Calculated properties

Within r²SCAN+rVV10, bis(cyclopentadienyl)dihydridomolybdenum adsorbed on a full inhibitor layer of acetic acid (bound by AcOH → C2H3O2* + ½ H2; 5.6 per nm²) on TiN (100), bare (1.78 nm² cell) is found to have a shortest molybdenum–hydrogen distance, from the molecule to an inhibitor of 2.94 angstrom, a vertical position of the precursor's Mo atom relative to the topmost non-hydrogen atom of the unperturbed layer, positive above of 2.7 angstrom and a q_Bader of the adsorbed molecule of 0.04 e.